Calculated properties

RaLaF5 (C2/c) / r2SCAN shifted to the HSE06 gap / E_onset (direct absorption, α = 1/μm) 9.01 eV / calculated absorption onset relative to the band gap 0.06 eV / E_onset (direct absorption, α = 10/μm) 9.15 eV / direct absorption coefficient at 589 nm 0.00 per μm / ideal solar conversion efficiency of a 0.5 micron thick PV cell without phonon-assisted absorption 0.0 %
CsInSn2F8 (#2) / r2SCAN shifted to the HSE06 gap / E_onset (direct absorption, α = 1/μm) 4.63 eV / calculated absorption onset relative to the band gap 0.21 eV / E_onset (direct absorption, α = 10/μm) 4.80 eV / direct absorption coefficient at 589 nm 0.00 per μm / ideal solar conversion efficiency of a 0.5 micron thick PV cell without phonon-assisted absorption 0.0 %
SrCaB5O9Cl·H2O (P1) / r2SCAN shifted to the HSE06 gap / E_onset (direct absorption, α = 1/μm) 7.72 eV / calculated absorption onset relative to the band gap 0.58 eV / E_onset (direct absorption, α = 10/μm) 8.37 eV / direct absorption coefficient at 589 nm 0.00 per μm / ideal solar conversion efficiency of a 0.5 micron thick PV cell without phonon-assisted absorption 0.0 %
Rb3GdF6 (#12) / r2SCAN shifted to the HSE06 gap / E_onset (direct absorption, α = 1/μm) 8.28 eV / calculated absorption onset relative to the band gap 0.44 eV / E_onset (direct absorption, α = 10/μm) 9.15 eV / direct absorption coefficient at 589 nm 0.00 per μm / ideal solar conversion efficiency of a 0.5 micron thick PV cell without phonon-assisted absorption 0.0 %
Li2GeVO5 (#129) / r2SCAN+U shifted to the HSE06 gap / E_onset (direct absorption, α = 1/μm) 4.09 eV / calculated absorption onset relative to the band gap 0.35 eV / E_onset (direct absorption, α = 10/μm) 6.29 eV / direct absorption coefficient at 589 nm 0.00 per μm / ideal solar conversion efficiency of a 0.5 micron thick PV cell without phonon-assisted absorption 0.1 %
CPO2NF2 (#82) / r2SCAN+rVV10 shifted to the HSE06 gap / E_onset (direct absorption, α = 1/μm) 7.85 eV / calculated absorption onset relative to the band gap 0.02 eV / E_onset (direct absorption, α = 10/μm) 7.99 eV / direct absorption coefficient at 589 nm 0.00 per μm / ideal solar conversion efficiency of a 0.5 micron thick PV cell without phonon-assisted absorption 0.0 %
Cd3GeBr8 (R-3m) / r2SCAN+rVV10 shifted to the HSE06 gap / E_onset (direct absorption, α = 1/μm) 4.14 eV / calculated absorption onset relative to the band gap 0.99 eV / E_onset (direct absorption, α = 10/μm) 4.22 eV / direct absorption coefficient at 589 nm 0.00 per μm / ideal solar conversion efficiency of a 0.5 micron thick PV cell without phonon-assisted absorption 0.0 %
CrBrF6 (#4) / r2SCAN+rVV10 shifted to the HSE06 gap / E_onset (direct absorption, α = 1/μm) 4.93 eV / calculated absorption onset relative to the band gap 0.03 eV / E_onset (direct absorption, α = 10/μm) 5.14 eV / direct absorption coefficient at 589 nm 0.00 per μm / ideal solar conversion efficiency of a 0.5 micron thick PV cell without phonon-assisted absorption 0.0 %
CsDyZnS3 (#63) / r2SCAN+rVV10 shifted to the HSE06 gap (remark: 4f levels left out) / E_onset (direct absorption, α = 1/μm) 3.70 eV / calculated absorption onset relative to the band gap 0.10 eV / E_onset (direct absorption, α = 10/μm) 4.34 eV / direct absorption coefficient at 589 nm 0.00 per μm / ideal solar conversion efficiency of a 0.5 micron thick PV cell without phonon-assisted absorption 0.5 %
Ca3(AsO4)2 (R-3m) / r2SCAN shifted to the HSE06 gap / E_onset (direct absorption, α = 1/μm) 6.51 eV / calculated absorption onset relative to the band gap 0.37 eV / E_onset (direct absorption, α = 10/μm) 7.00 eV / direct absorption coefficient at 589 nm 0.00 per μm / ideal solar conversion efficiency of a 0.5 micron thick PV cell without phonon-assisted absorption 0.0 %
C12H20CuN12Na2O18 (#2) / r2SCAN+rVV10 shifted to the HSE06 gap / E_onset (direct absorption, α = 1/μm) 5.04 eV / calculated absorption onset relative to the band gap 0.51 eV / E_onset (direct absorption, α = 10/μm) 7.20 eV / direct absorption coefficient at 589 nm 0.00 per μm / ideal solar conversion efficiency of a 0.5 micron thick PV cell without phonon-assisted absorption 0.0 %
C8H14O12Sr2 (#14) / r2SCAN+rVV10 shifted to the HSE06 gap / E_onset (direct absorption, α = 1/μm) 6.76 eV / calculated absorption onset relative to the band gap 0.17 eV / E_onset (direct absorption, α = 10/μm) 7.45 eV / direct absorption coefficient at 589 nm 0.00 per μm / ideal solar conversion efficiency of a 0.5 micron thick PV cell without phonon-assisted absorption 0.0 %
Mn7(HPO4)4(PO4)2 (#2) / r2SCAN+U shifted to the HSE06 gap / E_onset (direct absorption, α = 1/μm) 5.96 eV / calculated absorption onset relative to the band gap 1.16 eV / E_onset (direct absorption, α = 10/μm) 7.42 eV / direct absorption coefficient at 589 nm 0.00 per μm / ideal solar conversion efficiency of a 0.5 micron thick PV cell without phonon-assisted absorption 0.0 %
CaPb2I6 (#166) / r2SCAN+rVV10 shifted to the HSE06 gap / E_onset (direct absorption, α = 1/μm) 3.40 eV / calculated absorption onset relative to the band gap 0.30 eV / E_onset (direct absorption, α = 10/μm) 3.88 eV / direct absorption coefficient at 589 nm 0.00 per μm / ideal solar conversion efficiency of a 0.5 micron thick PV cell without phonon-assisted absorption 2.2 %
C12H20N2OSi (P21) / r2SCAN+rVV10 shifted to the HSE06 gap / E_onset (direct absorption, α = 1/μm) 4.76 eV / calculated absorption onset relative to the band gap 0.08 eV / E_onset (direct absorption, α = 10/μm) 6.48 eV / direct absorption coefficient at 589 nm 0.00 per μm / ideal solar conversion efficiency of a 0.5 micron thick PV cell without phonon-assisted absorption 0.0 %
C19H13N (P-1) / r2SCAN+rVV10 shifted to the HSE06 gap / E_onset (direct absorption, α = 1/μm) 3.49 eV / calculated absorption onset relative to the band gap 0.21 eV / E_onset (direct absorption, α = 10/μm) 3.89 eV / direct absorption coefficient at 589 nm 0.00 per μm / ideal solar conversion efficiency of a 0.5 micron thick PV cell without phonon-assisted absorption 1.3 %
Sr3Fe2O4Cl2 (#139) / r2SCAN+U shifted to the HSE06 gap / E_onset (direct absorption, α = 1/μm) 3.46 eV / calculated absorption onset relative to the band gap 0.04 eV / E_onset (direct absorption, α = 10/μm) 3.48 eV / direct absorption coefficient at 589 nm 0.00 per μm / ideal solar conversion efficiency of a 0.5 micron thick PV cell without phonon-assisted absorption 1.4 %
C21H18Si (#2) / r2SCAN+rVV10 shifted to the HSE06 gap / E_onset (direct absorption, α = 1/μm) 4.99 eV / calculated absorption onset relative to the band gap 0.01 eV / E_onset (direct absorption, α = 10/μm) 5.19 eV / direct absorption coefficient at 589 nm 0.00 per μm / ideal solar conversion efficiency of a 0.5 micron thick PV cell without phonon-assisted absorption 0.0 %
K4TlCl5 (#87) / r2SCAN+rVV10 shifted to the HSE06 gap / E_onset (direct absorption, α = 1/μm) 5.00 eV / calculated absorption onset relative to the band gap 0.02 eV / E_onset (direct absorption, α = 10/μm) 5.00 eV / direct absorption coefficient at 589 nm 0.00 per μm / ideal solar conversion efficiency of a 0.5 micron thick PV cell without phonon-assisted absorption 0.0 %
Ba2CuSi2O7 (P-421m) / r2SCAN shifted to the HSE06 gap / E_onset (direct absorption, α = 1/μm) 3.93 eV / calculated absorption onset relative to the band gap 0.02 eV / E_onset (direct absorption, α = 10/μm) 3.95 eV / direct absorption coefficient at 589 nm 0.00 per μm / ideal solar conversion efficiency of a 0.5 micron thick PV cell without phonon-assisted absorption 0.1 %
yellow HgI2 (#36) / r2SCAN+rVV10 shifted to the HSE06 gap / E_onset (direct absorption, α = 1/μm) 3.03 eV / calculated absorption onset relative to the band gap 0.32 eV / E_onset (direct absorption, α = 10/μm) 3.38 eV / direct absorption coefficient at 589 nm 0.00 per μm / ideal solar conversion efficiency of a 0.5 micron thick PV cell without phonon-assisted absorption 3.9 %
AgCu2TaS4 (P-42m) / r2SCAN shifted to the HSE06 gap / E_onset (direct absorption, α = 1/μm) 3.36 eV / calculated absorption onset relative to the band gap 0.58 eV / E_onset (direct absorption, α = 10/μm) 3.53 eV / direct absorption coefficient at 589 nm 0.00 per μm / ideal solar conversion efficiency of a 0.5 micron thick PV cell without phonon-assisted absorption 1.5 %
(H3O)2HfF6 (#164) / r2SCAN+rVV10 shifted to the HSE06 gap / E_onset (direct absorption, α = 1/μm) 9.78 eV / calculated absorption onset relative to the band gap 0.36 eV / E_onset (direct absorption, α = 10/μm) 10.23 eV / direct absorption coefficient at 589 nm 0.00 per μm / ideal solar conversion efficiency of a 0.5 micron thick PV cell without phonon-assisted absorption 0.0 %
LiTlCl4 (P-42c) / r2SCAN+rVV10 shifted to the HSE06 gap / E_onset (direct absorption, α = 1/μm) 3.62 eV / calculated absorption onset relative to the band gap 0.01 eV / E_onset (direct absorption, α = 10/μm) 4.03 eV / direct absorption coefficient at 589 nm 0.00 per μm / ideal solar conversion efficiency of a 0.5 micron thick PV cell without phonon-assisted absorption 0.8 %